Q: What does hybrid DFT (HSE06) give for V3MoC4 in P4/mmm, no. 123?
A: The density of states within about 0.2 eV of the Fermi level is 0.429 states/eV per atom.

Task: estimate the DFT (r2SCAN) result for Sn2TiO4 in P4_2/mbc, no. 135.
Answer: volume 15 Å³/atom